formula; symmetry; method; volume per atom [A^3/atom]
FeCo2Pt; P4/mmm; DFT (r2SCAN); 12.4